When Ni4Rh3Cu (I4/mmm) is calculated with r²SCAN, the interband ε2 (3 eV) is 12 and the interband ε2 (5 eV) is 4.5.